Simulation summary

BaCa2MnSe4 (Cmcm) by HSE06 → theoretical smallest valence-to-conduction band separation at the same k-point 2.72 eV